DFT results

[r²SCAN] Ag3Cu2 (R-3m), (10-11) surface, 12.0 Å film: E_surf = 1.07 J/m^2
[PBEsol] Hg3STe2 (I-4m2), (100) surface, 8.9 Å film: E_surf = 0.16 J/m^2
[r²SCAN] TiNbCN (I41md), (110) surface, 4.6 Å film: E_surf = 3.25 J/m^2
[PBEsol] Ni2AuIn (P6mm), (10-10) face, slab thickness = 5.8 Å: E_surf = 1.41 J/m^2